K2MgRuH6 (P-3m1) (at 300 K) was studied in r2SCAN, where its percent of heat-carrying phonon scattering due to four-phonon processes equals 16 and its tunnelling contribution as a percentage of thermal conductivity equals 2.
orthorhombic AuSr (Cmcm) was studied in r2SCAN, where its electric field gradient Vzz at Au equals 12.6 ×10²¹ V/m² and its asymmetry parameter of the electric field gradient at Au equals 0.57.
Within r2SCAN, tetragonal Ir2NiTi (P4/mmm) is found to have an electric field gradient Vzz at Ir of 13.7 ×10²¹ V/m², an asymmetry parameter of the electric field gradient at Ir of 0.19, an absolute value of the nuclear quadrupole coupling constant of iridium of 270 MHz and a highest zero-field quadrupole resonance frequency of the Ir nuclei of 136 MHz.
Within r2SCAN, rhombohedral KBO2 (potassium metaborate) (R-3c) (at 300 K) is found to have a κ-weighted median phonon relaxation time of 2.2 ps.
Within r2SCAN, orthorhombic AlNb4Ti4 (Fmmm) is found to have an A^U of 1.2.
Within r2SCAN, orthorhombic Al2N2O3SiSr (P212121) (remark: signs depend on the cell's orientation) is found to have a Pockels tensor component r41 of 0.28 pm/V and a Pockels tensor component r63 of 0.19 pm/V.
hexagonal Au2Mg3PdY3 (P-62m) was studied in r2SCAN, where its absolute value of the nuclear quadrupole coupling constant of gold equals 207 MHz and its highest zero-field quadrupole resonance frequency of the Au nuclei equals 104 MHz.
Within r2SCAN + spin-orbit coupling, orthorhombic NiTaTe5 (Cmcm) (remark: The undoped crystal's own electrons and holes change the coefficient by 10 μV/K or more up to 10²¹ per cm³ at 300 K, up to 10²¹ at 600 K and up to 10²¹ at 900 K, and the second set's often at heavier doping and lower temperature too. Those values, of which some even have their sign reversed, hang on the overlap, and on giving electrons and holes the same relaxation time. r2SCAN can close a real gap. HSE06 gives these bands no gap) is found to have an intrinsic Seebeck coefficient at 600 K with DOS scattering of -4 uV/K and an intrinsic Seebeck coefficient at 900 K with DOS scattering of -9 uV/K.
Within r2SCAN, the 193Ir Mössbauer effect in tetragonal GaIr2Mg2 (P4/mbm) is found to have a quadrupole splitting (QS) at the Ir site of -1.24 mm/s, an electric field gradient Vzz at Ir of -7.45 ×10²¹ V/m² and an asymmetry parameter of the electric field gradient at Ir of 0.69.
orthorhombic Co5RuZr6 (Cmmm) was studied in r2SCAN + spin-orbit coupling, where its μ_orb of Ru (spins ∥ c) equals 0.010 Bohr magnetons and its m_orb(Ru) for M ∥ a equals 0.011 Bohr magnetons.
orthorhombic CrFeP2 (Pmc21) was studied in r2SCAN + spin-orbit coupling, where its magneto-crystalline anisotropy energy density K_MCA equals 0.18 MJ/m³ and its magnetocrystalline anisotropy (MCA) equals 0.026 meV per magnetic atom.
Within r2SCAN, FeNiPd4 (Cmmm) is found to have a width of the photon-energy range with hyperbolic dispersion of 0.00 eV.